First-principles data

## ordered W$_{0.5}$Mo$_{0.5}$S$_{0.5}$Se$_{1.5}$ (P3m1)
DFT-LDA results
remark: doubtful: it includes the strain energy of another functional's geometry
E$_f$: -0.72 eV/atom

## ordered InTe$_{0.25}$Se$_{0.5}$S$_{0.25}$ (P3m1)
PET-OMat-S+D3(BJ) (machine-learned potential) results
E$_f$: -0.45 eV/atom